Relaxed structures from a DFT study of these cases:
- H2O adsorbed on a full inhibitor layer of acetylacetone (enol) (bound by Hacac + OH* → C5H7O2* + H2O; 2.5 per nm²) on a disordered RuO2 layer on Ru(0001), with 3.8 OH per nm² (a model of ruthenium's native oxide)
- the reaction C5H7O2* + H2O → Hacac + OH* at a full inhibitor layer of acetylacetone (enol) (bound by Hacac + OH* → C5H7O2* + H2O; 2.5 per nm²) on a disordered RuO2 layer on Ru(0001), with 3.8 OH per nm² (a model of ruthenium's native oxide)

They can include metastable forms and reference structures, such as a clean host or a free molecule. Learned potentials proposed many of the starting structures, and made any amorphous part.

A slab (C20H32O40Ru91, net moment 3.3 μB), relaxed in r2SCAN+rVV10 with the first 25 atoms held:
183
Lattice="13.485 0 0 -6.7425 11.6784 0 0 0 30" pbc="T T F"
Ru 1.348 0.779 6
Ru 4.045 0.779 6
Ru 6.742 0.779 6
Ru 9.439 0.779 6
Ru 12.136 0.779 6
Ru 0 3.114 6
Ru 2.697 3.114 6
Ru 5.394 3.114 6
Ru 8.091 3.114 6
Ru 10.788 3.114 6
Ru -1.349 5.45 6
Ru 1.348 5.45 6
Ru 4.045 5.45 6
Ru 6.742 5.45 6
Ru 9.439 5.45 6
Ru -2.697 7.786 6
Ru 0 7.786 6
Ru 2.697 7.786 6
Ru 5.394 7.786 6
Ru 8.091 7.786 6
Ru -4.046 10.121 6
Ru -1.349 10.121 6
Ru 1.348 10.121 6
Ru 4.045 10.121 6
Ru 6.742 10.121 6
Ru 5.395 1.559 8.036
Ru 1.342 3.895 8.019
Ru 4.042 3.899 8.044
Ru 6.751 3.883 8.044
Ru 9.438 3.885 8.019
Ru -2.677 6.235 8.037
Ru -0.027 6.243 8.032
Ru 2.73 6.237 8.04
Ru -4.039 8.544 8.019
Ru 1.354 8.572 8.039
Ru 6.742 8.551 8.015
Ru -5.375 10.913 8.027
Ru 5.38 10.921 8.043
Ru 0.004 1.549 8.058
Ru 8.099 1.546 8.079
Ru 10.78 1.545 8.078
Ru 2.686 1.564 8.067
Ru -1.358 3.909 8.059
Ru 5.408 6.215 8.066
Ru 8.082 6.238 8.051
Ru -1.352 8.57 8.06
Ru 4.076 8.588 8.065
Ru -2.709 10.899 8.05
Ru -0.012 10.887 8.075
Ru 2.703 10.892 8.119
Ru 9.443 5.427 10.044
Ru 1.347 5.519 10.007
Ru 6.788 10.264 10.028
Ru 6.693 0.747 10.136
Ru 4.054 0.864 10.125
Ru 5.41 3.083 10.109
Ru 8.125 3.054 10.124
Ru 10.75 3.098 10.065
Ru -0.027 3.186 10.063
Ru 2.634 3.165 10.121
Ru 4.104 5.44 10.149
Ru 6.774 5.372 10.127
Ru 5.416 7.683 10.147
Ru -2.682 7.77 10.131
Ru -0.003 7.805 10.108
Ru 2.779 7.789 10.094
Ru 8.193 7.78 10.123
Ru -4.065 10.112 10.08
Ru 1.326 0.819 10.159
Ru 9.426 0.859 10.218
Ru 12.178 0.851 10.201
Ru -1.299 5.455 10.24
Ru 1.227 10.019 10.186
Ru -1.383 10.1 10.168
Ru 4.217 10.052 10.24
O 2.612 10.787 11.368
O -0.659 4.196 11.765
O 4.033 1.238 12.038
O 8.771 2.351 12.026
O 9.51 5.074 11.956
O 1.224 5.997 11.96
O 6.628 0.622 12.096
O 1.214 1.006 12.142
O 2.264 3.408 12.071
O 5.665 7.344 12.056
O 8.486 7.706 12.104
O 2.997 7.932 12.062
O -2.431 10.103 12.053
O 12.002 1.192 12.182
O 6.837 4.871 12.208
Ru 6.818 8.885 12.191
O 5.043 9.912 12.177
Ru 6.445 11.352 12.289
Ru -3.976 11.507 12.276
Ru 6.834 2.567 12.401
Ru 4.136 3.193 12.402
O 4.171 5.223 12.359
Ru -0.202 7.421 12.62
Ru -0.593 10.39 12.727
Ru -2.176 5.364 12.77
Ru -2.919 8.123 12.753
Ru 1.781 9.356 12.769
O -5.489 10.291 12.766
Ru 0.881 4.436 13.1
Ru 8.238 5.898 13.172
Ru 2.707 6.384 13.2
H 4.144 9.935 13.354
Ru 5.763 6.022 13.475
O 5.435 2.826 13.616
O 10.956 3.596 13.644
O -1.244 8.652 13.609
O -0.512 5.763 13.74
O -3.371 6.521 13.805
O 1.339 7.758 13.822
O 0.183 2.966 13.905
O 0.826 10.497 13.9
O 3.388 10.014 14.03
Ru 12.094 1.999 14.065
Ru 9.208 2.724 14.109
O 8.262 4.322 14.204
O -3.739 9.305 14.241
H 3.269 10.981 14.158
O 2.88 0.421 14.283
O 10.387 1.227 14.259
O 7.166 7.062 14.289
O 2.413 4.725 14.388
O 4.236 6.98 14.403
O 12.891 0.161 14.476
O 7.66 1.532 14.63
H 5.338 0.675 15.034
H 7.205 9.526 15.037
O 5.618 4.956 15.233
H 5.46 9.303 15.202
H 2.298 5.009 15.325
H 4.023 6.559 15.281
C 2.788 0.173 15.523
C -3.579 9.385 15.5
C 6.337 9.791 15.641
C 6.132 11.265 15.638
C 7.178 1.39 15.803
C 5.986 0.498 15.895
H -2.196 7.834 15.924
H -0.424 11.136 15.854
H 1.715 1.946 15.99
O -1.217 2.515 16.028
O 9.589 3.11 16.052
H 8.142 5.186 16.128
H -3.87 7.363 16.097
H 3.446 2.087 16.2
C -3.816 10.606 16.153
C -3.169 8.179 16.283
C 2.597 1.414 16.357
C 6.002 5.117 16.44
O 3.141 5.744 16.571
H 7.379 6.689 16.62
H 6.475 9.408 16.651
C 12.697 0.293 16.818
H 5.434 0.659 16.818
C 7.378 5.606 16.777
C -0.95 1.686 16.947
C 7.7 1.97 16.96
C 8.855 2.746 17.026
H -3.81 10.603 17.235
H -3.112 8.394 17.349
H 2.492 1.193 17.42
C 5.122 4.87 17.511
C 3.736 5.107 17.481
H 6.054 11.408 17.736
H 7.6 5.417 17.827
H 7.183 1.771 17.888
C -0.733 2.295 18.303
H -1.129 3.306 18.333
H 2.179 3.914 18.275
H 9.923 4.12 18.265
C 9.335 3.21 18.373
H 0.343 2.336 18.495
H 5.566 4.64 18.472
C 2.895 4.652 18.649
H 9.972 2.437 18.81
H 2.314 5.49 19.037
H 12.308 1.683 19.089
H 8.5 3.377 19.052
H 3.482 4.199 19.448

A slab (C20H32O40Ru91, net moment 2.1 μB), relaxed in r2SCAN+rVV10 with the first 25 atoms held:
183
Lattice="13.485 0 0 -6.7425 11.6784 0 0 0 30" pbc="T T F"
Ru 1.348 0.779 6
Ru 4.045 0.779 6
Ru 6.742 0.779 6
Ru 9.439 0.779 6
Ru 12.136 0.779 6
Ru 0 3.114 6
Ru 2.697 3.114 6
Ru 5.394 3.114 6
Ru 8.091 3.114 6
Ru 10.788 3.114 6
Ru -1.349 5.45 6
Ru 1.348 5.45 6
Ru 4.045 5.45 6
Ru 6.742 5.45 6
Ru 9.439 5.45 6
Ru -2.697 7.786 6
Ru 0 7.786 6
Ru 2.697 7.786 6
Ru 5.394 7.786 6
Ru 8.091 7.786 6
Ru -4.046 10.121 6
Ru -1.349 10.121 6
Ru 1.348 10.121 6
Ru 4.045 10.121 6
Ru 6.742 10.121 6
Ru 5.395 1.56 8.036
Ru 1.342 3.892 8.017
Ru 4.044 3.899 8.043
Ru 6.751 3.883 8.043
Ru 9.438 3.886 8.02
Ru -2.678 6.235 8.038
Ru -0.03 6.244 8.029
Ru 2.731 6.236 8.036
Ru -4.04 8.545 8.018
Ru 1.352 8.575 8.037
Ru 6.741 8.553 8.015
Ru -5.375 10.912 8.027
Ru 5.379 10.92 8.044
Ru 0.002 1.548 8.058
Ru 8.099 1.545 8.081
Ru 10.779 1.545 8.079
Ru 2.688 1.563 8.066
Ru -1.358 3.908 8.058
Ru 5.408 6.216 8.066
Ru 8.081 6.239 8.051
Ru -1.351 8.573 8.06
Ru 4.076 8.589 8.065
Ru -2.707 10.898 8.054
Ru -0.011 10.885 8.078
Ru 2.703 10.891 8.119
Ru 9.441 5.428 10.046
Ru 1.344 5.515 9.996
Ru 6.784 10.267 10.033
Ru 6.696 0.747 10.136
Ru 4.056 0.865 10.125
Ru 5.41 3.083 10.11
Ru 8.13 3.056 10.126
Ru 10.751 3.098 10.065
Ru -0.026 3.186 10.063
Ru 2.637 3.164 10.117
Ru 4.104 5.438 10.145
Ru 6.772 5.376 10.126
Ru 5.414 7.687 10.146
Ru -2.683 7.773 10.132
Ru -0.007 7.802 10.105
Ru 2.775 7.782 10.085
Ru 8.189 7.785 10.12
Ru -4.067 10.113 10.082
Ru 1.326 0.819 10.154
Ru 9.427 0.852 10.221
Ru 12.176 0.856 10.204
Ru -1.302 5.454 10.236
Ru 1.229 10.018 10.193
Ru -1.383 10.1 10.179
Ru 4.213 10.052 10.248
O 2.617 10.769 11.387
O -0.668 4.184 11.768
O 1.206 5.969 11.944
O 4.039 1.233 12.04
O 8.766 2.384 12.027
O 9.5 5.097 11.962
O 2.973 7.874 12.043
O 6.649 0.635 12.099
O 1.21 1.006 12.136
O 2.268 3.392 12.065
O 5.634 7.366 12.059
O 8.481 7.734 12.101
O -2.408 10.144 12.067
O 12.001 1.202 12.183
O 6.829 4.901 12.208
Ru 6.804 8.897 12.196
O 5.023 9.938 12.189
Ru 6.435 11.36 12.295
Ru -3.98 11.511 12.276
Ru 6.834 2.583 12.408
Ru 4.139 3.183 12.404
O 4.168 5.208 12.356
Ru -0.217 7.388 12.607
Ru -2.913 8.156 12.745
Ru -2.185 5.381 12.765
Ru 1.792 9.325 12.775
O -5.499 10.3 12.772
Ru -0.57 10.439 12.756
Ru 0.88 4.424 13.099
Ru 8.228 5.935 13.17
Ru 2.673 6.331 13.188
H 4.142 9.785 13.407
Ru 5.75 6.037 13.469
O 5.437 2.833 13.626
O -1.227 8.658 13.583
O 10.952 3.633 13.655
O -0.516 5.747 13.746
O -3.376 6.553 13.793
O 1.31 7.718 13.808
O 0.205 2.95 13.913
O 0.849 10.447 13.918
Ru 12.088 2.02 14.069
Ru 9.19 2.764 14.119
O 3.447 9.549 14.107
O 8.252 4.365 14.203
O -3.72 9.333 14.25
O 2.859 0.444 14.285
O 10.384 1.325 14.255
O 7.141 7.107 14.273
O 2.415 4.678 14.392
O 4.19 6.975 14.43
H 3.698 8.625 14.363
O 12.884 0.187 14.484
O 7.662 1.547 14.641
H 5.382 0.615 15.055
H 7.327 9.621 15.052
O 5.628 4.98 15.24
H 2.285 4.971 15.323
H 3.975 6.517 15.301
H 5.609 9.334 15.305
C 2.84 0.205 15.529
C -3.509 9.42 15.501
C 6.481 9.867 15.693
C 6.209 11.331 15.66
C 7.199 1.39 15.819
C 6.033 0.466 15.919
H -2.115 7.864 15.877
H -0.348 11.113 15.891
H 1.805 1.996 16.015
O -1.225 2.569 16.021
O 9.571 3.164 16.059
H 8.157 5.228 16.128
H -3.782 7.401 16.119
H 3.543 2.109 16.187
C -3.721 10.642 16.159
C -3.072 8.215 16.273
C 2.686 1.451 16.365
C 6.017 5.16 16.441
O 3.151 5.768 16.556
H 7.391 6.738 16.587
H 6.68 9.517 16.704
C 12.802 0.379 16.831
H 5.474 0.621 16.839
C 7.392 5.659 16.768
C -0.904 1.765 16.944
C 7.714 1.98 16.974
C 8.851 2.781 17.037
H -3.662 10.645 17.239
H -2.971 8.435 17.334
H 2.602 1.234 17.43
C 5.139 4.93 17.518
C 3.755 5.161 17.486
H 7.614 5.491 17.821
H 6.219 11.517 17.755
H 7.208 1.766 17.905
C -0.69 2.4 18.289
H -1.116 3.399 18.308
H 2.193 3.999 18.314
H 9.888 4.18 18.273
C 9.332 3.251 18.381
H 0.386 2.476 18.469
H 5.584 4.717 18.483
C 2.916 4.739 18.667
H 10.001 2.496 18.803
H 2.343 5.591 19.038
H 12.378 1.787 19.089
H 8.501 3.385 19.072
H 3.504 4.302 19.472

A slab (C20H30O39Ru91, net moment 2.2 μB), relaxed in r2SCAN+rVV10 with the first 25 atoms held:
180
Lattice="13.485 0 0 -6.7425 11.6784 0 0 0 30" pbc="T T F"
Ru 1.348 0.779 6
Ru 4.045 0.779 6
Ru 6.742 0.779 6
Ru 9.439 0.779 6
Ru 12.136 0.779 6
Ru 0 3.114 6
Ru 2.697 3.114 6
Ru 5.394 3.114 6
Ru 8.091 3.114 6
Ru 10.788 3.114 6
Ru -1.349 5.45 6
Ru 1.348 5.45 6
Ru 4.045 5.45 6
Ru 6.742 5.45 6
Ru 9.439 5.45 6
Ru -2.697 7.786 6
Ru 0 7.786 6
Ru 2.697 7.786 6
Ru 5.394 7.786 6
Ru 8.091 7.786 6
Ru -4.046 10.121 6
Ru -1.349 10.121 6
Ru 1.348 10.121 6
Ru 4.045 10.121 6
Ru 6.742 10.121 6
Ru 5.393 1.561 8.035
Ru 1.342 3.893 8.017
Ru 4.043 3.899 8.042
Ru 6.75 3.882 8.044
Ru 9.438 3.888 8.019
Ru -2.675 6.234 8.04
Ru -0.029 6.245 8.033
Ru 2.731 6.235 8.037
Ru -4.04 8.544 8.02
Ru 1.353 8.57 8.028
Ru 6.741 8.553 8.017
Ru -5.373 10.911 8.033
Ru 5.381 10.918 8.05
Ru 0.002 1.547 8.054
Ru 8.099 1.546 8.08
Ru 10.78 1.544 8.076
Ru 2.688 1.563 8.064
Ru -1.357 3.909 8.057
Ru 5.408 6.213 8.066
Ru 8.081 6.24 8.054
Ru -1.349 8.576 8.064
Ru 4.077 8.587 8.065
Ru -2.706 10.895 8.059
Ru -0.018 10.89 8.069
Ru 2.705 10.894 8.109
Ru 9.442 5.429 10.046
Ru 1.346 5.514 10.002
Ru 6.789 10.267 10.044
Ru 1.319 0.819 10.149
Ru 6.695 0.751 10.134
Ru 4.055 0.86 10.123
Ru 5.403 3.081 10.11
Ru 8.13 3.056 10.123
Ru 10.75 3.097 10.063
Ru -0.026 3.18 10.06
Ru 2.636 3.16 10.119
Ru 4.102 5.432 10.146
Ru 6.774 5.37 10.128
Ru -2.68 7.773 10.133
Ru -0.001 7.804 10.11
Ru 2.779 7.786 10.087
Ru 8.188 7.784 10.128
Ru 1.227 10.026 10.149
Ru -4.065 10.105 10.091
Ru 9.427 0.854 10.218
Ru 12.176 0.855 10.202
Ru 5.413 7.674 10.15
Ru -1.379 10.106 10.192
Ru -1.3 5.454 10.252
Ru 4.224 10.039 10.257
O 2.605 10.754 11.359
O -0.673 4.162 11.766
O 4.027 1.208 12.042
O 8.768 2.379 12.025
O 9.501 5.086 11.959
O 1.23 5.943 11.959
O 6.651 0.628 12.098
O 1.166 0.976 12.126
O 2.262 3.366 12.07
O 5.641 7.328 12.057
O 8.467 7.723 12.109
O 3.015 7.883 12.064
O -2.387 10.152 12.075
O 11.956 1.197 12.179
O 6.841 4.873 12.216
Ru 6.768 8.886 12.196
O 4.976 9.891 12.194
Ru 6.362 11.33 12.303
Ru -4.017 11.499 12.276
Ru 6.836 2.588 12.399
Ru 4.132 3.159 12.405
O 4.175 5.189 12.367
Ru -0.203 7.346 12.601
Ru 1.759 9.262 12.643
Ru -2.887 8.153 12.737
Ru -2.189 5.357 12.765
O -5.557 10.298 12.787
Ru -0.542 10.467 12.769
Ru 0.872 4.391 13.102
Ru 8.233 5.919 13.175
Ru 2.714 6.337 13.203
Ru 5.756 6.016 13.481
O 5.439 2.819 13.618
O -1.2 8.647 13.57
O 10.936 3.616 13.677
O -0.516 5.72 13.744
O -3.364 6.549 13.781
O 1.339 7.702 13.785
O 0.178 2.928 13.907
O 0.962 10.416 13.851
Ru 12.066 2.002 14.071
Ru 9.167 2.739 14.123
O 8.262 4.358 14.223
O -3.722 9.341 14.197
O 2.867 0.432 14.272
O 10.361 1.3 14.263
O 7.152 7.07 14.297
O 2.403 4.69 14.389
O 4.221 6.967 14.414
O 12.843 0.158 14.472
O 7.636 1.51 14.623
H 5.208 9.363 14.883
H 5.298 0.649 15.01
H 6.952 9.42 15.133
O 5.603 4.944 15.237
H 2.297 4.979 15.328
H 4.008 6.539 15.289
C 2.674 0.171 15.499
C -3.698 9.387 15.465
C 5.994 9.74 15.548
C 5.924 11.224 15.6
C 7.139 1.358 15.788
H -0.437 11.089 15.774
C 5.959 0.445 15.856
H 1.595 1.951 15.926
O -1.233 2.491 16.039
H -4.045 7.359 16.005
H -2.361 7.82 15.966
O 9.527 3.106 16.08
C -4.002 10.594 16.118
H 3.313 2.065 16.24
H 8.113 5.199 16.155
C 2.447 1.402 16.337
C -3.356 8.166 16.257
C 5.972 5.096 16.448
H 5.864 9.291 16.531
O 3.112 5.721 16.567
H 7.32 6.686 16.651
C 12.461 0.226 16.79
H 5.41 0.56 16.789
C 7.337 5.602 16.801
C 12.414 1.626 16.949
C 7.633 1.944 16.954
C 8.78 2.729 17.041
H -4.09 10.571 17.196
H -3.381 8.364 17.327
H 2.279 1.167 17.388
C 5.084 4.829 17.509
C 3.7 5.069 17.474
H 5.702 11.309 17.693
H 7.104 1.737 17.874
H 7.553 5.412 17.851
H 2.093 3.921 18.236
C -0.855 2.193 18.323
H 9.832 4.092 18.307
H -1.253 3.202 18.383
C 9.238 3.184 18.399
H 0.223 2.239 18.507
H 5.521 4.583 18.47
C 2.848 4.606 18.631
H 9.861 2.405 18.845
H 12.195 1.556 19.093
H 8.391 3.352 19.062
H 2.311 5.456 19.058
H 3.42 4.097 19.406

A slab (C15H24O38Ru91, net moment 1.7 μB), relaxed in r2SCAN+rVV10 with the first 25 atoms held:
168
Lattice="13.485 0 0 -6.7425 11.6784 0 0 0 30" pbc="T T F"
Ru 1.348 0.779 6
Ru 4.045 0.779 6
Ru 6.742 0.779 6
Ru 9.439 0.779 6
Ru 12.136 0.779 6
Ru 0 3.114 6
Ru 2.697 3.114 6
Ru 5.394 3.114 6
Ru 8.091 3.114 6
Ru 10.788 3.114 6
Ru -1.349 5.45 6
Ru 1.348 5.45 6
Ru 4.045 5.45 6
Ru 6.742 5.45 6
Ru 9.439 5.45 6
Ru -2.697 7.786 6
Ru 0 7.786 6
Ru 2.697 7.786 6
Ru 5.394 7.786 6
Ru 8.091 7.786 6
Ru -4.046 10.121 6
Ru -1.349 10.121 6
Ru 1.348 10.121 6
Ru 4.045 10.121 6
Ru 6.742 10.121 6
Ru 10.798 1.545 8.049
Ru 5.389 1.558 8.023
Ru -1.348 3.905 8.04
Ru 1.341 3.902 8.02
Ru 4.041 3.903 8.043
Ru 9.431 3.892 8.013
Ru -2.685 6.236 8.039
Ru -0.021 6.248 8.034
Ru 2.733 6.24 8.048
Ru -4.04 8.543 8.028
Ru 1.353 8.572 8.038
Ru 6.745 8.556 8.026
Ru -5.374 10.913 8.038
Ru 0.006 1.549 8.058
Ru 2.683 1.568 8.064
Ru 8.097 1.551 8.06
Ru 6.746 3.887 8.052
Ru 5.412 6.208 8.077
Ru 8.078 6.241 8.067
Ru -1.353 8.578 8.071
Ru 4.083 8.587 8.066
Ru -2.707 10.893 8.05
Ru -0.017 10.884 8.066
Ru 2.701 10.87 8.082
Ru 5.389 10.926 8.055
Ru 1.351 5.526 10.018
Ru 6.694 0.755 10.1
Ru 9.456 0.842 10.147
Ru 4.056 0.869 10.109
Ru 8.119 3.05 10.138
Ru 5.418 3.073 10.106
Ru 10.713 3.067 10.05
Ru -0.036 3.202 10.064
Ru 2.618 3.168 10.124
Ru 9.443 5.442 10.061
Ru -2.678 7.774 10.139
Ru -0.005 7.804 10.114
Ru 2.79 7.794 10.096
Ru -4.061 10.114 10.095
Ru 6.792 10.28 10.059
Ru 1.334 0.828 10.166
Ru 12.193 0.869 10.216
Ru -1.3 5.446 10.175
Ru 4.108 5.445 10.161
Ru 6.783 5.36 10.153
Ru 5.429 7.681 10.159
Ru 8.191 7.786 10.154
Ru 1.235 10.037 10.16
Ru -1.368 10.115 10.205
Ru 4.236 10.05 10.253
O 2.634 10.788 11.339
O 9.465 2.372 11.609
O -0.581 4.286 11.764
O 6.66 0.679 12.043
O 4.035 1.239 12.01
O 9.539 5.144 11.987
O 1.267 6.069 11.986
O 1.181 1.022 12.147
O 2.272 3.451 12.096
O 5.708 7.333 12.066
O 3.043 7.931 12.07
O -2.382 10.172 12.064
O 11.979 1.255 12.195
O 8.458 7.723 12.152
Ru 6.78 8.922 12.218
O 4.987 9.926 12.201
O 6.895 4.835 12.332
Ru 6.376 11.378 12.327
Ru -4.008 11.534 12.274
Ru 4.146 3.214 12.367
O 4.191 5.24 12.398
Ru 6.761 2.617 12.465
Ru -0.142 7.507 12.649
Ru -2.101 5.566 12.703
Ru 1.838 9.356 12.68
Ru -0.509 10.448 12.723
Ru -2.876 8.222 12.765
O -5.553 10.343 12.813
Ru 0.912 4.528 13.132
Ru 8.285 5.933 13.28
Ru 2.737 6.421 13.263
O 11.03 3.816 13.509
Ru 5.793 6.032 13.507
Ru 9.24 2.993 13.56
O -1.193 8.754 13.628
O 5.304 2.766 13.666
O 1.057 10.683 13.75
O -0.466 5.876 13.757
O -3.313 6.625 13.812
O 1.412 7.835 13.847
O 0.209 3.051 13.942
H 7.897 0.903 13.959
Ru 12.042 2.189 14.001
O 7.685 1.856 14.096
O -3.724 9.383 14.209
O 2.975 0.438 14.255
O 10.237 1.614 14.295
O 4.297 7.032 14.345
O 7.164 7.047 14.404
O 12.761 0.344 14.479
O 8.526 4.418 14.494
O 2.35 4.86 14.576
H 5.065 9.589 14.737
O 5.716 4.765 15.069
H 6.724 9.602 15.33
C 2.6 0.207 15.449
H 1.943 5.185 15.39
H 4.377 7.009 15.376
C -3.934 9.408 15.461
C 5.71 9.949 15.548
C 5.661 11.43 15.575
H 1.503 1.994 15.757
H 5.953 2.501 16.012
O -1.498 2.727 15.956
H 8.78 7.504 16.006
H -2.955 7.611 16.049
C -4.247 10.635 16.069
C 2.322 1.454 16.242
H 3.195 2.11 16.194
C 6.167 4.61 16.255
C -3.87 8.159 16.278
H 7.583 3.029 16.352
H 5.363 9.502 16.474
C 6.536 3.197 16.612
C 11.998 0.447 16.709
O 4.734 7.28 16.748
C 11.894 1.843 16.866
H -4.495 10.624 17.122
C 6.344 5.585 17.238
H 2.069 1.242 17.28
H -3.919 8.383 17.342
C 5.694 6.824 17.416
H 5.04 11.525 17.581
H 6.396 3.008 17.675
H 6.949 5.261 18.076
C 11.654 2.405 18.235
H 10.817 3.104 18.194
H 6.726 8.51 18.182
H -0.951 2.977 18.541
C 6.143 7.675 18.583
H 11.459 1.629 18.971
H 5.274 8.096 19.089
H 6.767 7.135 19.292

A slab (C15H24O38Ru91, net moment 0.6 μB), relaxed in r2SCAN+rVV10 with the first 25 atoms held:
168
Lattice="13.485 0 0 -6.7425 11.6784 0 0 0 30" pbc="T T F"
Ru 1.348 0.779 6
Ru 4.045 0.779 6
Ru 6.742 0.779 6
Ru 9.44 0.779 6
Ru 12.136 0.779 6
Ru 0 3.114 6
Ru 2.697 3.114 6
Ru 5.394 3.114 6
Ru 8.091 3.114 6
Ru 10.788 3.114 6
Ru -1.348 5.45 6
Ru 1.348 5.45 6
Ru 4.045 5.45 6
Ru 6.742 5.45 6
Ru 9.44 5.45 6
Ru -2.697 7.786 6
Ru 0 7.786 6
Ru 2.697 7.786 6
Ru 5.394 7.786 6
Ru 8.091 7.786 6
Ru -4.045 10.121 6
Ru -1.348 10.121 6
Ru 1.348 10.121 6
Ru 4.045 10.121 6
Ru 6.742 10.121 6
Ru 5.391 1.559 8.021
Ru 1.34 3.898 8.02
Ru 4.043 3.904 8.042
Ru 9.433 3.889 8.014
Ru -2.68 6.235 8.033
Ru -0.017 6.246 8.031
Ru 2.735 6.24 8.049
Ru -4.042 8.539 8.027
Ru 1.354 8.569 8.037
Ru 6.745 8.557 8.027
Ru -5.375 10.911 8.041
Ru -2.707 10.888 8.047
Ru 0.001 1.544 8.059
Ru 8.101 1.549 8.059
Ru 10.789 1.545 8.07
Ru 2.679 1.565 8.057
Ru -1.357 3.9 8.055
Ru 6.745 3.885 8.055
Ru 5.415 6.208 8.074
Ru 8.078 6.242 8.062
Ru -1.352 8.577 8.073
Ru 4.08 8.587 8.068
Ru -0.016 10.885 8.062
Ru 2.705 10.886 8.105
Ru 5.389 10.924 8.059
Ru 9.452 5.435 10.047
Ru 1.358 5.519 10.015
Ru 6.691 0.747 10.102
Ru 4.054 0.851 10.089
Ru 5.382 3.082 10.099
Ru 8.098 3.064 10.091
Ru 10.74 3.098 10.053
Ru -0.024 3.194 10.068
Ru 2.633 3.162 10.117
Ru 6.788 5.355 10.15
Ru -2.675 7.762 10.134
Ru 0 7.802 10.116
Ru 2.795 7.789 10.103
Ru -4.059 10.101 10.095
Ru 6.793 10.275 10.066
Ru 1.322 0.825 10.157
Ru 9.435 0.856 10.183
Ru 12.175 0.861 10.231
Ru -1.291 5.449 10.174
Ru 4.114 5.439 10.154
Ru 5.426 7.677 10.157
Ru 8.194 7.78 10.157
Ru 1.235 10.03 10.157
Ru -1.367 10.11 10.199
Ru 4.238 10.038 10.253
O 2.642 10.78 11.336
O -0.552 4.272 11.76
O 8.921 2.258 11.907
O 6.643 0.545 12.033
O 4.036 1.182 11.991
O 9.604 5.115 11.962
O 1.298 6.035 11.987
O 1.173 0.981 12.138
O 2.317 3.405 12.084
O 5.751 7.275 12.057
O 3.088 7.871 12.073
O -2.373 10.128 12.071
O 11.906 1.21 12.241
O 8.469 7.683 12.153
Ru 6.781 8.888 12.219
O 4.984 9.879 12.208
O 6.975 4.762 12.306
Ru 6.359 11.342 12.34
Ru -4.014 11.498 12.278
Ru 4.179 3.143 12.367
O 4.239 5.175 12.401
Ru 6.884 2.458 12.453
Ru -2.064 5.519 12.717
Ru -0.113 7.465 12.659
Ru 1.875 9.292 12.662
Ru -0.485 10.354 12.723
Ru -2.864 8.172 12.766
O -5.561 10.312 12.818
Ru 0.955 4.495 13.125
Ru 8.336 5.866 13.261
Ru 2.775 6.356 13.262
O 11.09 3.763 13.517
Ru 5.855 5.954 13.485
O 5.391 2.657 13.583
O -1.186 8.687 13.647
Ru 9.364 2.829 13.737
O 1.091 10.608 13.744
O -0.424 5.828 13.773
O -3.286 6.572 13.817
O 1.456 7.778 13.84
O 0.283 2.962 13.871
H 7.911 0.756 14.008
Ru 12.115 2.153 14.029
O 7.734 1.715 14.148
O -3.72 9.345 14.204
O 2.99 0.415 14.252
O 4.353 6.947 14.328
O 8.55 4.301 14.414
O 7.207 6.958 14.409
O 12.83 0.307 14.492
O 2.38 4.798 14.581
O 10.357 1.673 14.72
H 5.128 9.59 14.923
O 5.782 4.662 15.019
H 6.842 9.562 15.324
H 1.962 5.131 15.386
H 4.453 6.954 15.358
C 2.694 0.182 15.466
C -3.863 9.379 15.466
C 5.871 9.948 15.646
C 5.868 11.431 15.642
H 1.651 1.993 15.825
H 5.963 2.403 15.963
O -1.184 2.75 15.984
H 8.863 7.474 16.017
H -2.872 7.581 16.029
C -4.125 10.61 16.09
H 3.361 2.068 16.192
C 6.193 4.51 16.222
C 2.476 1.432 16.275
C -3.784 8.127 16.278
H 7.582 2.905 16.38
C 6.527 3.09 16.59
H 5.62 9.536 16.617
O 4.847 7.251 16.711
C 12.384 0.49 16.797
C 12.334 1.894 16.922
C 6.368 5.476 17.212
H -4.318 10.6 17.154
H 2.263 1.223 17.322
H -3.809 8.347 17.344
C 5.773 6.745 17.388
H 6.338 2.9 17.646
H 5.537 11.6 17.711
H 6.938 5.124 18.063
H 6.941 8.326 18.183
C -1.154 2.498 18.296
H -0.213 3.035 18.443
H 11.528 3.232 18.366
C 6.252 7.565 18.564
H 5.408 8.083 19.022
H 12.225 1.748 19.076
H 6.782 6.976 19.309
